We ran r²SCAN with HSE06 band edges on a C atom occupying an As lattice site (CAs) in ZrCuSiAs-type LaZnAsO [P4/nmm, #129] (growth conditions most conducive to defect formation) (remark: further charges may be stable) and found that its formation energy with Fermi level in mid gap is 2.50 eV.
When F on S's site in cinnabar (HgS) [P3221] is calculated with DD-RSH-CAM, the transition level above valence band (+1/-1) is 1.68 eV and the transition level below conduction band (+1/-1) is 0.63 eV.
When the (0 0 1) facet of orthorhombic YAgSe₂ [P2₁2₁2₁, #19] (terminated by Se over YAg, Se and Se, from the bulk band edges) is calculated with DFT-r2SCAN, the ionization potential is 6.01 eV.
When the (10-1) surface of K3BS3 [P21/c] (ending in K over KS, from the bulk band edges) is calculated with DFT-HSE06, the ionization potential is 3.84 eV.
We ran r²SCAN+U on the (1 1 -1) facet of tavorite vanadium fluorophosphate (terminated by half a layer of O over P, half a layer of O and 2 O, from the bulk band edges) and found that its ionization potential is 9.67 eV.
We ran DFT-r2SCAN on the (0 0 1) facet of tetragonal YZnAsO [P4/nmm, #129] (terminated by half a layer of Zn over As, from the bulk band edges) and found that its electron affinity is 3.23 eV.
We ran DFT-r2SCAN on a neutral N-site vacancy (VN) in orthorhombic Hf₃AlN [Cmcm, #63] (N-rich chemical potentials) and found that its unrelaxed formation energy is 4.77 eV.
When the S–vacancy complex (SN–VN) in cubic boron nitride (BN) [F-43m, #216] is calculated with DFT-HSE06 (remark: S_N–v_N(-2) can rearrange into a lower defect; S_N–v_N(-2) has rearranged away from the named sites; S_N–v_N can rearrange into a lower defect; shallow levels aren't counted), the lowest stable charge is -2 e.
When an Y-on-Cu antisite defect (YCu) in tetragonal YCuOSe [P4/nmm, #129] (growth conditions most conducive to defect formation) is calculated with r²SCAN with HSE06 band edges, the formation energy with Fermi level in mid gap is 4.25 eV.
When diffusion of the C_O-V_O complex in α-quartz silicon dioxide (doubly negative) is calculated with RPA+ on HSE06's orbitals (remark: The r2SCAN search in the smaller supercell gave a path whose top lies 0.4 eV above this path's highest saddle in that same cell; In r2SCAN a form with the empty site further from the guest, or the host further rearranged, lies up to 0.8 eV below the lowest compact form; The r2SCAN search in 72 sites also met a path whose top is at only about 4.2 eV; The lowest form's or the saddle's largest moves, in the smaller cell and then in HSE06, add up to over 0.8 Å, so HSE06's value is less sure; In earlier runs, with structures that HSE06 relaxed itself, its barrier was 4.41 eV, so r2SCAN's may not suit this or the later methods; this method missed its lab check), the migration barrier (along [0 0 1]) is 4.42 eV.
When the (1 0 2) facet of tetragonal Pb₂Cu(OH)₄Cl₂ [P4mm, #99] (terminated by 2 H over Cl, from the bulk band edges) is calculated with DFT-HSE06, the electron affinity is 2.96 eV.
We ran r²SCAN with HSE06 band edges on a Si atom occupying a Ga lattice site (SiGa) in tetragonal AgZn₂GaO₄ [I-42m, #121] (Δμ from equilibrium with the host's decomposition products) (remark: further charges may be stable) and found that its formation energy with Fermi level at valence band top (charge +1) is -1.09 eV and its formation energy with Fermi level at valence band top (charge 0) is 0.52 eV.
When rhombohedral GST124 (GeSb₂Te₄) [R3m, #160] is calculated with r²SCAN+rVV10 with HSE06 band edges (remark: Its two limits cross in one growth, so at every Fermi level some native defect's formation energy is below zero, and by these energies the crystal would disorder or decompose in that growth), the p type limit above valence band is -0.11 eV and the n type limit below conduction band is 0.67 eV.
We ran DFT-HSE06 on a Tb atom occupying a Mg lattice site (TbMg) in tetragonal MgBeSi₂P₄ [I-4, #82] (remark: 4f levels left out) and found that its transition level above valence band (+1/0) is 1.93 eV and its transition level below conduction band (+1/0) is 0.05 eV.
We ran DFT-HSE06 on a Cu-site vacancy (VCu) in bytízite (Cu₃SbSe₃) (direct coordinates 0.21 0.25 0.05, Wyckoff symbol 4c) and found that its transition level above valence band (0/-1) is 0.03 eV and its transition level below conduction band (0/-1) is 1.29 eV.
We ran DFT-r2SCAN on the (1 0 -1) facet of monoclinic SrMgP₃O₂N₅ [P2₁/c, #14] (terminated by P over 2 N, O, SrMgN, P₂O, 2 N, 2 N, P₂O, SrMgN, O, 2 N, P, P, 2 N, O, SrMgN and P₂O) and found that its filled surface states above valence top is 0.80 eV, its empty surface states below conduction bottom is 1.48 eV and its tensile surface stress averaged over directions is -1.0 N/m.